DFT results

With rev-vdW-DF2, we obtain for atomic Cl adsorbed on Si-terminated Mo3Si(110) precovered with 11.8 N per nm² (1.35 nm² cell) (remark: the surface itself rearranges; the layer rearranges into a higher form than its reference, and a lower one may exist; the layer has a lower arrangement that the search missed; may include a further rebuilding of the surface) a net Bader charge of the adsorbate of -0.74 e, a Δφ on adsorption of -0.05 eV and a largest harmonic frequency of the adsorbed species of 363 cm-1.
Calculations on adsorbed SiH$_{3}$Cl on the Si-terminated tetragonal-phase WSi$_{2}$(112) slab with a preadsorbed CO coverage of 9.6 nm⁻² (surface cell area 1.24 nm²) with rev-vdW-DF2 (remark: the surface itself rearranges; the layer rearranges into a lower form than its reference; an adsorbed state may be short-lived; the layer has a lower arrangement that the search missed; the search may have missed a lower arrangement of the layer; may include a further rebuilding of the surface; the layer is metastable) yield a net Bader charge of the adsorbate of 0.05 e, a Δφ on adsorption of -0.20 eV and a largest harmonic frequency of the adsorbed species of 2222 cm-1.